sublimation 1/2 Rh2(C3H3N2)2(CO)4(s) → RhC5H3N2O2(g) (C3H3N2 has SMILES c1cn[n-]c1), molecular solid, space group: Pnma, formula units per primitive cell: 4 by r²SCAN-D4//rev-vdW-DF2 (remark: the same calculation in rev-vdW-DF2 missed its lab check on differences between like compounds) -> sublimation energy excluding zero-point and thermal contributions 176.5 kJ/mol, ΔH_sub(298 K) estimated as ΔE_static − 2RT 171.5 kJ/mol
AlN(0001), with NH2 on three in four of the top Al atoms and NH3 on the rest, C atom (in C4HF5; bonded to F and 2 C, and to N of the surface) of reacted hexafluorobutadiene (split into C4HF5 (with H from the slab, on N) and F (with no bond to the surface)), coverage 1.00 per nm² by PBEsol ΔSCF on r²SCAN+rVV10 geometries (remark: its lab check passed, but had no case like this; the slab has an unscreened polarization field; the slab's own field lowers the top's lines by roughly 0.55 eV against the substrate's; other products may be lower) -> C 1s binding energy (referenced to the vacuum level of the adsorbate-free surface, calibrated to one measured line) 292.19 eV
a-HfO2-coated a-Al2O3, O atom (bonded to 2 Hf at 2.01 to 2.12 Å and 1 Al at 2.04 Å; 2.3 Å from the defect's centre; 1.0 Å into the amorphous HfO2 from the interface) at an O vacancy (charge 0; 1.0 Å into the amorphous Al2O3 from the interface) in a stack by r²SCAN ΔSCF on HSE06 geometries (remark: atoms' shifts narrowly missed their lab check; one small model of the interface) -> ΔEB(O 1s) referenced to the average line position inside the a-HfO2 layer without the defect -0.08 eV
Si [Fd-3m], cleavage through a sheet of Bi on Si sites in the (111) plane, 1.95 Bi per nm² or 1 per 4 primitive cells of the plane, neutral cell, cut between atomic planes 2.36 Å apart by HSE06 on r²SCAN geometries (remark: not checked against measurements; may depend on the slab's thickness; less certain, as the guest may lift the face's reconstruction) -> segregation energy per Bi atom from the bulk to the relaxed fracture surface (negative for an embrittler) -2.27 eV, relative change in relaxed cleavage energy compared with the pristine crystal -23.2 %, relaxed work of separation W_sep (both surfaces combined) 2.35 J/m^2
zinc blende GaAs [F-43m], N_i defect, charge 0, spin 1/2, about C2v symmetry, nucleus: As with 1 N at 1.78 Å and 2 Ga at 2.41 Å, with the most spin by HSE06 (remark: the isotropic part lacks core polarization; in a test radical the isotropic part was over 25% off the all-electron value) -> isotropic hyperfine coupling to arsenic-75 105 MHz, axial component T of the As-75 hyperfine tensor (A∥ = a_iso + 2T) 228 MHz
isolated neutral Li–Ge atom pair, different orbitals for different spins, lowest state found by scalar-relativistic Hartree-Fock (remark: unlike r2SCAN's) -> number of excess majority-spin electrons at a distance of 1.4 Å 3
the reaction Nb(Cp)* → Nb* + (Cp)* on Si-terminated NbSi2(10-12) by harmonic transition-state theory on r²SCAN+rVV10//rev-vdW-DF2 (remark: the same calculation in rev-vdW-DF2 missed its lab check on barriers; a much lower path may exist; DFT didn't follow the whole path) -> log₁₀ of the forward rate constant kf (s⁻¹) at 200 °C -22.2, log₁₀ of the forward rate constant kf (s⁻¹) at 300 °C -16.1, log₁₀ of the forward rate constant kf (s⁻¹) at 400 °C -11.8
CH3NCH2 on Si-terminated tetragonal MoSi2(112) by optB88-vdW//rev-vdW-DF2 (remark: the same calculation in rev-vdW-DF2 missed its lab check) -> E_ads (negative if bound) -1.66 eV, energy of formation from CH4(g), NH3(g) and H2(g) 1.39 eV
the transition state for diffusion of O into the ferromagnetic Ni(111) surface, 2.1 O atoms/nm², between its most stable site up to 2.15 Å deep and that 2.15 to 4.3 Å deep by rev-vdW-DF2 -> maximum host-atom displacement Δr_max 0.29 angstrom, host strain energy E_strain 1.53 eV
α-quartz SiO2 [P3221], C on O's site next to Ga on Si's site, charge -1, spin 1, about C1 symmetry by HSE06 -> net spin magnetization summed over all C sites 1.70 electrons, net spin magnetization summed over all Ga sites 0.03 electrons, net spin magnetization summed over all O sites 0.19 electrons, net spin magnetization summed over all Si sites 0.08 electrons
α-Al2O3 [R-3c], N on O's site next to a vacancy of Al, charge -3, spin 1/2, about C1 symmetry, nucleus: N with 3 Al at 1.82 to 1.89 Å, part of the defect and with the most spin by DD-PBE0 on HSE06 geometries -> a_iso(¹⁴N) 24.3 MHz, b(¹⁴N) in A∥ = a + 2b 40.2 MHz, ¹⁴N nuclear quadrupole coupling constant 6.19 MHz, net spin within the atom's Voronoi cell 0.881 electrons
W (110), bare, inhibitor layer of HCOOH (bound by HCOOH → CHO2* + ½ H2), supercell area of 1.48 nm² by RPBE//r²SCAN+rVV10 (remark: r2SCAN+rVV10 missed its lab check on layers' densities and losses) -> ΔE per molecule added, θ = 0 → 0.7 nm⁻² -1.31 eV, ΔE per molecule added, θ = 0.7 → 1.3 nm⁻² -1.26 eV, ΔE per molecule added, θ = 1.3 → 2 nm⁻² -0.92 eV, ΔE per molecule added, θ = 2 → 2.7 nm⁻² -1.52 eV, ΔE per molecule added, θ = 2.7 → 4 nm⁻² -1.16 eV, ΔE per molecule added, θ = 4 → 4.7 nm⁻² -1.23 eV
isolated neutral He–Cs atom pair, head-on approach along the lowest potential curve found, at the stated c.m. energy by scalar-relativistic ωB97M-V (remark: not checked against measurements) -> closest-approach distance at 1 eV 2.099 angstrom, closest-approach distance at 3 eV 1.765 angstrom, closest-approach distance at 10 eV 1.384 angstrom, closest-approach distance at 30 eV 1.031 angstrom, closest-approach distance at 100 eV 0.720 angstrom, closest-approach distance at 300 eV 0.4879 angstrom
Ru(CH2CHCHCH2)(CO)3 (g) + 11 O3 (g) = Ru (s) + 7 CO2 (g) + 3 H2 (g) + 11 O2 (g) by optB88-vdW//rev-vdW-DF2 (remark: this method missed its lab check, putting depositions too far uphill) -> ΔE_elec of reaction -38.05 eV, thermodynamic driving force as ΔG of reaction at 200 °C, each gas at 1 bar -43.93 eV, thermodynamic driving force as ΔG of reaction at 300 °C, each gas at 1 bar -45.10 eV, thermodynamic driving force as ΔG of reaction at 400 °C, each gas at 1 bar -46.24 eV
gaseous Mo(NtBu)Cl, name: (tert-butylimido)chloromolybdenum by binary-encounter-Bethe (BEB) theory on Hartree-Fock orbitals with an ωB97M-V threshold (remark: not checked against measurements; Hartree-Fock's electronic state may differ from DFT's) -> total EI cross section (8 eV) 0.0266 Å², total EI cross section (10 eV) 0.285 Å², total EI cross section (12 eV) 0.826 Å², total EI cross section (15 eV) 2.79 Å², total EI cross section (20 eV) 7.17 Å², total EI cross section (30 eV) 13.4 Å²
wurtzite Al0.67Sc0.33N co-doped with Be on 2.08% of cation sites and O on 2.08% of anion sites, 0 GPa, one Al31Sc16BeN47O quasirandom supercell, spatially uniform +P to −P switching through P6_3/mmc by HSE06 on r²SCAN+rVV10 geometries (remark: not checked against measurements) -> barrier height for polarization switching 86.2 meV per formula unit
MoC [P-6m2], V_Mo–H complex, hydrogen with 1 C in its first coordination shell by r2SCAN (remark: rough, from a coarse k-mesh) -> defect relaxation volume -1.0 Å^3
Hf5Pd9P7 [Amm2], relaxed using the r2SCAN functional, a the shortest axis and b the longest by r2SCAN -> Sharvin conductance per unit area through the (001) plane 0.147 ×10¹⁵ S/m², Sharvin conductance per unit area through the (100) plane 0.147 ×10¹⁵ S/m², Sharvin conductance per unit area through the (010) plane 0.0900 ×10¹⁵ S/m², Sharvin conductance per unit area through the (110) plane 0.146 ×10¹⁵ S/m², Sharvin conductance per unit area through the (101) plane 0.161 ×10¹⁵ S/m², Sharvin conductance per unit area through the (011) plane 0.147 ×10¹⁵ S/m²
amorphous gallium zinc oxide with an atomic Ga:Zn ratio of 5:1, O atom (neighbours Ga at 1.82 Å (which has 3 O), Ga at 1.86 Å (4 O), Ga at 2.35 Å (5 O); 2.84 Å from the defect) at an O vacancy holding one H (charge 0; as H on metal; the missing O was bonded to 3 Ga and 1 Zn; nearest metals Ga at 1.6 Å, Ga at 1.9 Å, Ga at 2.3 Å, Zn at 2.7 Å and Ga at 3.4 Å) by LAK on r²SCAN geometries (remark: a learned potential made the glass; this form is never the stable one in HSE06) -> spin-up minus spin-down s-electron count in the atomic PAW sphere 0.008 electrons, spin-up minus spin-down p occupancy of the atom's PAW sphere 0.105 electrons
the gas-phase dissociative ionization e⁻ + TaCl4(NSi2H6) → TaCl3(NSi2H6) + Cl⁺ + 2 e⁻ by B2GP-PLYP-D3(BJ)//ωB97X-D3(BJ) (remark: not checked against measurements) -> thermochemical threshold at 0 K 16.89 eV
clean (-111)-oriented monoclinic HfO2 surface, Cl atom (bonded to B) of intact adsorbed BCl3, surface coverage 0.76 nm⁻² by PBEsol ΔSCF on r²SCAN+rVV10 geometries (remark: not checked against measurements) -> Cl 2p3/2 binding energy shift relative to Cl bonded to B in gas-phase BCl3 -2.56 eV
Ru_6 cluster on the clean Ti-terminated TiN(111) surface, most stable configuration found, no reaction with the surface by RPBE (remark: the same calculation in r2SCAN+rVV10 missed its lab check; a much lower form may have been missed; a larger cell may hold a lower, longer shape; the slab's magnetism may be an artefact) -> formation energy per atom relative to the bulk metal 0.08 eV, per-atom atomization energy of the supported cluster, to free atoms and the bare surface 5.90 eV, energy cost of dividing into two surface-bound clusters with 4 and 2 atoms -0.27 eV, energy cost of dividing into two surface-bound clusters with 3 and 3 atoms -0.40 eV
Ir(111) with an adatom, added Ir atom (originally bonded to 3 Ir) carrying 2 Cl and 1 PMe3, 1.59 nm² cell by r²SCAN+rVV10 (remark: a state may be metastable) -> q_Bader(Ir) 0.14 e, total Bader charge of the ligands -0.45 e, outward movement of the Ir atom -0.08 angstrom, bond length from the Ir atom to its nearest bonded surface atom 2.48 angstrom, CN of Ir to the surface (remaining bonds, excluding ligands) 3
amorphous InGaZnO4 (cooled at 270 K/ps), O atom (bonded to 2 In and 1 Ga at 1.86 to 2.16 Å), defect-free, quenched sample 3 by HSE06 on r²SCAN geometries (remark: such values missed their lab check; a learned potential made the glass) -> nuclear quadrupole coupling constant C_Q of ¹⁷O 5.77 MHz